Calculated properties

| Formula | Symmetry | System | Method | Volume [Å³/atom] |
|---|---|---|---|---|
| CaGa2 | P63/mmc | +1% biaxial strain in the (0001) plane | DFT-r2SCAN | 21 |
| TiZrMg₂O₆ | P4/mmm | - | rigid-ion Morse (force field) | 13 |
| HfRuSr₂O₆ | I4/m | - | MACE-MPA-0 (machine-learned potential) | 13 |
| Ti₂HfSiO₈ | C2/m | (001) plane strained biaxially by -2% | MACE-MPA-0 (machine-learned potential) | 10 |